DFT results

## Co₂InTi [Fm3̄m]
PBEsol results
remark: without LO-TO splitting
highest zone-center phonon: 235 cm⁻¹

## CdLaMg₄ [P4/mmm]
WC results
remark: doubtful
density of states within about 0.2 eV of the Fermi level: 0.519 states/eV per atom

## GaLa₂Pt [Amm2]
PBEsol results
computed band gap: 0.0 eV

## Ag3BiSe4 [C2/m]
MACE-MPA-0 (machine-learned potential) results
remark: without LO-TO splitting
highest zone-center phonon: 185 cm⁻¹

## AlNiTa₄ [I422]
PBEsol results
resistivity times mean free path, ρλ (in the basal plane): 11.66 10⁻¹⁶ Ω m²
resistivity times mean free path, ρλ (along c): 10.97 10⁻¹⁶ Ω m²
Poisson's ratio (Hill average): 0.378
longitudinal speed of sound in a polycrystal: 4.468 km/s
transverse speed of sound in a polycrystal: 1.978 km/s
elastic Debye temperature: 263.8 K

## CuMo₃Ru₂ [P4/mmm]
LDA results
remark: doubtful: it includes the strain energy of another functional's geometry
formation energy: 0.2 eV per atom

## NiV [Pm3̄m]
r2SCAN results
density: 7.357 g/cm³
mean distance to the nearest neighbour: 2.524 Å
lattice constant a: 2.914 Å
mean distance from the Ni site to its 8 nearest neighbours: 2.524 Å

## Br₂CaCl₄SbTl [C2]
r2SCAN results
volume: 34 Å³ per atom

## Ag₂CuW [P4/mmm]
PBEsol results
bulk modulus: 178 GPa

## In₂Ir₂MgY [P3̄m1]
PBEsol results
volume: 19 Å³ per atom

## HfSeTe [P3m1]
r2SCAN+D3(BJ) results
density of states within about 0.2 eV of the Fermi level: 0.178 states/eV per atom

## SSc₃Se₂ [Cmcm]
SevenNet-l3i5 (machine-learned potential) results
volume: 20 Å³ per atom